Simulation summary

TiTaSi₄ (space group P2₁/m), V(Si)⁰ center (site 4 of 4), 24 atoms per supercell by r2SCAN => D(E) averaged from about 0.4 eV below to about 0.4 eV above E_F 0.295 states/eV per atom
YCoGa₅ (space group P4/mmm), Sr(Y) center, substituted fraction x = 1/4 by PBE => D(E) averaged from about 0.4 eV below to about 0.4 eV above E_F 0.350 states/eV per atom
ZrTiCoSi₂ (space group I4̄m2), Mn(Zr) center, substituted fraction x = 1/5 by r2SCAN => D(E) averaged from about 0.4 eV below to about 0.4 eV above E_F 0.557 states/eV per atom, spin polarisation of the electronic states near the Fermi level 28.52 %, net magnetic moment of the simulation cell (spin only) 11.3 μB, highest spin magnetic moment among all atomic sites 4.107 μB
BaEuSi₄ (space group P3̄m1), Hᵢ⁰ center, 24 atoms per supercell by PBE => D(E) averaged from about 0.4 eV below to about 0.4 eV above E_F 0.674 states/eV per atom, spin polarisation of the electronic states near the Fermi level 49.64 %, net magnetic moment of the simulation cell (spin only) 27.3 μB, highest spin magnetic moment among all atomic sites 6.664 μB
AlB2-type TiB2 (space group P6/mmm), neutral O interstitial, 24-atom cell by PBEsol => D(E) averaged from about 0.4 eV below to about 0.4 eV above E_F 0.183 states/eV per atom
gallium antimonide (GaSb) (space group P4/nmm) by LDA => D(E) averaged from about 0.4 eV below to about 0.4 eV above E_F 0.320 states/eV per atom
Nb3WC4 (space group Pm-3m), neutral C vacancy (next to 6 Nb), 32-atom cell by PBEsol => D(E) averaged from about 0.4 eV below to about 0.4 eV above E_F 0.433 states/eV per atom
Sn₃Ge₂Si (space group P3m1), N(Si) center, substituted fraction x = 1/4 by LAK => D(E) averaged from about 0.4 eV below to about 0.4 eV above E_F 0.157 states/eV per atom
B₃N₂P (space group P3m1) by PBEsol => D(E) averaged from about 0.4 eV below to about 0.4 eV above E_F 0.059 states/eV per atom, shear modulus (VRH average) 189.5 GPa, polycrystalline Young's modulus (Hill) 455.1 GPa, C11 464.9 GPa, C12 76.37 GPa, C13 146.2 GPa
Nb₃MoCrN₅ (space group P3m1), S(N) center (site 3 of 5), doped with 20% sulfur by rev-vdW-DF2 => D(E) averaged from about 0.4 eV below to about 0.4 eV above E_F 0.584 states/eV per atom
ZrAlN2 (space group P-3m1), C substituting for N, 25% C by PBE => D(E) averaged from about 0.4 eV below to about 0.4 eV above E_F 0.214 states/eV per atom
eta-Hf3N2 (space group R-3m), neutral N interstitial, 35-atom cell by r2SCAN => D(E) averaged from about 0.4 eV below to about 0.4 eV above E_F 0.263 states/eV per atom
ordered Ga₁.₅Al₀.₅NAs (space group P3m1), Mg(Al) center, substituted fraction x = 1/4 by PBE => D(E) averaged from about 0.4 eV below to about 0.4 eV above E_F 0.164 states/eV per atom
ZrHg₃ (space group Pm3̄m), Cu(Zr) center, substituted fraction x = 1/8 by PBEsol (remark: doubtful) => D(E) averaged from about 0.4 eV below to about 0.4 eV above E_F 0.667 states/eV per atom
TiW₂CN₂ (space group P6̄m2), Mo(W) center, substituted fraction x = 1/8 by r2SCAN+rVV10 => D(E) averaged from about 0.4 eV below to about 0.4 eV above E_F 0.233 states/eV per atom
WMoAl10 (space group P312) by MS2 (remark: doubtful: the average over energy may be far from the value at the Fermi level itself, and can even change the other way) => D(E) averaged from about 0.4 eV below to about 0.4 eV above E_F 0.184 states/eV per atom
Co₂Al₅ (space group P6₃/mmc) by LDA (remark: doubtful: the average over energy may be far from the value at the Fermi level itself, and can even change the other way) => D(E) averaged from about 0.4 eV below to about 0.4 eV above E_F 0.281 states/eV per atom
SnSi4C3Ge2 (space group Cm), neutral Si vacancy (site 3 of 4), 30-atom cell by LDA => D(E) averaged from about 0.4 eV below to about 0.4 eV above E_F 0.260 states/eV per atom
WRuSi (space group P31m) by PBE (remark: doubtful: the average over energy may be far from the value at the Fermi level itself, and can even change the other way) => D(E) averaged from about 0.4 eV below to about 0.4 eV above E_F 0.867 states/eV per atom
MnCo2 (space group P-3m1) by LDA => D(E) averaged from about 0.4 eV below to about 0.4 eV above E_F 1.516 states/eV per atom
VMoS₂Se₂ (space group P6̄m2), +2.4% biaxial strain in the (0001) plane, indexed on the ordered cell by PBEsol => D(E) averaged from about 0.4 eV below to about 0.4 eV above E_F 0.249 states/eV per atom, spin polarisation of the electronic states near the Fermi level -14.65 %, highest spin magnetic moment among all atomic sites 1.070 μB
Ta₂CuS₄ (space group P3m1), Br(S) center (site 3 of 4), substituted fraction x = 1/16 by r2SCAN (remark: doubtful) => D(E) averaged from about 0.4 eV below to about 0.4 eV above E_F 0.270 states/eV per atom
ordered PtSe₁.₅Te₀.₅ (space group P3m1) by optB88-vdW => D(E) averaged from about 0.4 eV below to about 0.4 eV above E_F 0.325 states/eV per atom
ordered Si₀.₅Sn₀.₅ (space group P3m1) by PBEsol => D(E) averaged from about 0.4 eV below to about 0.4 eV above E_F 0.166 states/eV per atom
GaAl₅N₅P (space group P3m1) by PBEsol => D(E) averaged from about 0.4 eV below to about 0.4 eV above E_F 0.086 states/eV per atom
Hf2Ti3CN4 (space group R3m) by PBEsol => D(E) averaged from about 0.4 eV below to about 0.4 eV above E_F 0.341 states/eV per atom
MoVTe₄ (space group P6̄m2), neutral vanadium on the tellurium site (next to 3 Mo), 24 atoms per supercell by rev-vdW-DF2 => D(E) averaged from about 0.4 eV below to about 0.4 eV above E_F 0.483 states/eV per atom, spin polarisation of the electronic states near the Fermi level -11.63 %, net magnetic moment of the simulation cell (spin only) 3.186 μB, highest spin magnetic moment among all atomic sites 0.801 μB
Co3RuSi8 (space group Pm-3m) by PBEsol => D(E) averaged from about 0.4 eV below to about 0.4 eV above E_F 0.460 states/eV per atom
KNa₄Ba (space group P6̄m2) by PBE => D(E) averaged from about 0.4 eV below to about 0.4 eV above E_F 0.750 states/eV per atom
ThCr2Si2-type BaRh₂As₂ (space group I4/mmm), P(As) center, substituted fraction x = 1/10 by PBEsol => D(E) averaged from about 0.4 eV below to about 0.4 eV above E_F 0.640 states/eV per atom
ordered FeGe₀.₅Si₀.₅ (space group P6̄m2), As(Si) center (site 1 of 3), substituted fraction x = 1/9 by PBEsol => D(E) averaged from about 0.4 eV below to about 0.4 eV above E_F 0.816 states/eV per atom, spin polarisation of the electronic states near the Fermi level -57.75 %, net magnetic moment of the simulation cell (spin only) 20.39 μB, highest spin magnetic moment among all atomic sites 1.201 μB
ZrTi₂C₃ (space group P3̄m1) by optB88-vdW => D(E) averaged from about 0.4 eV below to about 0.4 eV above E_F 0.162 states/eV per atom